Simulation summary

formula	case	method	remark	core-level Hf 4f7/2 binding energy (from the vacuum level of the adsorbate-free surface, calibrated to one measured line) [eV]
HfO2(-111) (monoclinic, hydroxylated, 2.3 terminal OH nm⁻² + 2.3 bridging OH nm⁻²)	surface Hf atom (bonded to 6 O, and to I of the adsorbate; 1.5 Å below the adsorbate-free surface's top heavy atom) beside reacted HI (split into I (on Hf) and H (on O)), adsorbed at an areal density of 0.76/nm²	PBEsol ΔSCF on r2SCAN+rVV10 geometries	its lab check passed, but had no case like this; its calibration, in a metal, may not carry over; other products may be lower; less sure for a transition metal in a compound	20.99